Computed values

When an O atom (in C2H4O; bonded to C, and to Si of the surface) of reacted MeCHO (inserted into a surface Si-O bond) on dried amorphous SiO2, with strained, exposed Si and 1.4 free OH per nm² (coverage 0.69 per nm²) is calculated with PBEsol ΔSCF on r²SCAN+rVV10 geometries (remark: not checked against measurements; one small patch, and a learned potential made the glass; the surface is metastable, as it has a lower form; other products may be lower), the core-level O 1s binding-energy shift (relative to O bonded to C in gaseous MeCHO) is -0.55 eV. When atomic H adsorbed on hydroxylated anatase TiO2(001), with 4.7 terminal OH per nm² (coverage 0.78 per nm²) is calculated with r²SCAN+rVV10 (remark: a self-trapped state could be lower; the gap nearly closes, so it's sensitive to the cell and method; the real surface's reconstruction is left out), the net Bader charge on the adsorbate is 0.64 e, the vacuum level shift on adsorption is -0.55 eV and the magnitude of the adsorbate's Hirshfeld spin moment is 0.00 μB. We ran r2SCAN on a Ga atom (neighbours O at 1.80, 1.87 and 1.87 Å; nearest metal In at 3.04 Å; 1.69 Å from the defect) with the most spin in its sphere at an O vacancy (charge +1; the missing O was bonded to 1 In and 2 Ga; nearest metals Ga at 1.7 Å, In at 2.1 Å, Ga at 2.4 Å, Ga at 2.7 Å and Ga at 3.5 Å) in amorphous In-Ga mixed oxide with a molar In-to-Ga ratio of 3:1 (remark: not checked against measurements; a learned potential made the glass; this method's Ga and In couplings were 30 to 70% too small in two measured radicals; the isotropic part lacks core polarization; this form is never the stable one in HSE06) and found that its isotropic ⁶⁹Ga hyperfine coupling is 1205 MHz, its principal ⁶⁹Ga hyperfine value (smallest in size) is 1145 MHz, its principal ⁶⁹Ga hyperfine value (middle in size) is 1149 MHz and its principal ⁶⁹Ga hyperfine value (largest in size) is 1320 MHz. We ran LAK on r²SCAN geometries on an O atom (bonded to 2 In and 1 Zn; 3.55 Å from the defect) at interstitial H (charge +1; as a hydroxyl; nearest metals Zn at 2.4 Å, Zn at 2.5 Å, Ga at 2.6 Å, In at 2.7 Å and In at 2.8 Å) in a-In–Ga–Zn–O with cation ratio In:Ga:Zn = 4:2:3 (remark: such values missed their lab check; a learned potential made the glass) and found that its quadrupole coupling C_Q of ¹⁷O is -5.21 MHz. When the etch step (*Ge)2SiCl2 + HCl(g) → (*Ge)SiCl3 + *GeH (HCl breaking the Si-Ge back bond; once the site has reacted with 1 Cl2; Ge in place of three of the site's Si neighbours) on Cl-terminated Si(100)-(2×1), one Cl per dimer atom (1.18 nm² cell) is calculated with transition-state theory on HSE06-D3(BJ)//r²SCAN+rVV10 (remark: r2SCAN+rVV10 missed its lab check on barriers; a lower path may exist; includes the strain of a crowded layer), the log10 of the rate of crossing the barrier in s⁻¹ (from the gas at 1 Torr, per free site, 25 °C) is -26.1, the log10 of the rate of crossing the barrier in s⁻¹ (from the gas at 1 Torr, per free site, 250 °C) is -13.9, the log10 of the rate of crossing the barrier in s⁻¹ (from the gas at 1 Torr, per free site, 600 °C) is -7.3, the log10 of the rate constant of crossing the barrier in s⁻¹ (from the adsorbed state, 25 °C) is -20.4 and the log10 of the rate constant of crossing the barrier in s⁻¹ (from the adsorbed state, 250 °C) is -7.3. When the reaction IrF6(g) + (CH3)2NNH2(g) → Ir(s) + 2 HCN(g) + 6 HF(g) is calculated with r²SCAN+rVV10//rev-vdW-DF2 (remark: this method missed its lab check, putting depositions too far uphill), the electronic reaction energy is -2.48 eV, the reaction free energy with each gas at 1 bar (200 °C) is -7.09 eV, the reaction free energy with each gas at 1 bar (300 °C) is -7.96 eV and the reaction free energy with each gas at 1 bar (400 °C) is -8.84 eV. We ran HSE06 (partly with r²SCAN force constants) + T-matrix and Boltzmann transport on a W dopant on an Al site in α-aluminum(III) oxide (neutral, 3 unpaired electrons, 1e20 defects/cm³, averaged over directions) (remark: the same calculation in r2SCAN missed its lab check; leaves out scattering by the defect's spin or reorientation; may not be converged in the phonon mesh) and found that its lattice thermal conductivity at 300 K (free paths limited by boundaries to 20 nm) is 10.4 W/(m K), its lattice thermal conductivity at 300 K (free paths limited by boundaries to 100 nm) is 15.1 W/(m K) and its lattice thermal conductivity at 300 K (free paths limited by boundaries to 1000 nm) is 20.6 W/(m K). When an ordered monolayer of the carboxylic acid C11H5F17O2 (R-COOH → RCOO* + ½ H2, R = 1H,1H,2H,2H-perfluorodecyl) on bare W(110) (2.36 molecules per nm², 1 per cell) is calculated with rev-vdW-DF2, the number of gauche bonds in the tails is 1 per cell, the mean number of bonds to the surface is 2 per molecule and the mean bond length from the molecule's O to the surface's W is 2.10 Å.